Within r²SCAN+rVV10, polar orthorhombic (Pca21) Hf0.5Zr0.5O2 with Sr on 3.12% of the cation sites and compensating vacancies on 1.56% of the O sites ((111) film at -1% biaxial strain, one quasi-random Zr16Hf15SrO63 cell, uniform polarization reversal through the tetragonal structure) is found to have a V/N_cation at the transition state of 33.55 Å^3 and a calculated band gap (at the transition state) of 4.17 eV.
boron- and gadolinium-codoped wurtzite AlN, with 4.17% and 4.17% of cation sites occupied, respectively (stress-free, one quasi-random Al44B2Gd2N48 cell, lowest unconstrained path found for polarization reversal in 48 formula units) was studied in r²SCAN+rVV10 (remark: 4f levels left out), where its V/N_cation at the transition state equals 21.34 Å^3, its c/a ratio at the saddle point equals 1.597 and its calculated band gap (at the transition state) equals 4.00 eV.
sphalerite-type AlN with Li and V occupying 12.5% and 12.5% of the cation sublattice, respectively (stress-free, one quasi-random Al36Li6V6N48 cell) was studied in r²SCAN+rVV10, where its crystal volume per cation-sublattice site equals 21.19 Å^3.
Within r²SCAN+rVV10, Hf0.5Zr0.5O2:Ga (Pca2₁, 12.5% cation-site substitution, 3.12% of O sites vacant for charge balance) ((111) film at +2% biaxial strain, one quasi-random Hf14Zr14Ga4O62 cell, lowest unconstrained path found for polarization reversal in 32 formula units) (remark: the polar phase is strongly distorted) is found to have a V/N_cation at the transition state of 33.51 Å^3 and a calculated band gap (at the transition state) of 4.19 eV.